PBE run on AuAlH4 (Cmmm) finished: density of states within about 0.2 eV of the Fermi energy = 0.019 states/eV per atom
PBE run on Fe2CoNi (P-6m2, #187) finished: magnetization M = 1.57 μB per atom
r2SCAN run on In4As3P (P-43m, #215), +2.4% biaxial strain in the (001) plane (remark: doubtful: the gap is so narrow that the bands may be crossed or inverted) finished: calculated E_g^dir = 0.027 eV
PBE run on Cs4TlNbBr12 (R-3m, #166) finished: atomic volume = 40.7 Å3/atom
PBEsol run on trigonal tellurium, +1.5% biaxial strain in the (10-10) plane finished: calculated energy band gap = 0.00 eV; vs observed: unstrained Te (hexagonal, P3121): band gap = 0.33 eV
MACE-MPA-0 (machine-learned potential) run on Nb5C2N3 (R-3m, #166) finished: bulk modulus = 301 GPa
LAK run on YGaAl2N4 (C2/m) (remark: doubtful: it relaxed to a cell whose proportions differ from the given one's by over 8%) finished: orientationally averaged effective hole mass (harmonic average) = 0.493 m_0
PBE+D3(BJ) run on TaPF (P3m1, #156), +1% uniaxial strain along [1-100] finished: mean transverse strain ε_trans = -0.300 %